Calculated properties

## AsB₇P₄Sb₂ (Cm, No. 8), neutral Liᵢ, supercell size: 42 atoms
r²SCAN results
largest displacement magnitude among host-lattice atoms: 0.067 Å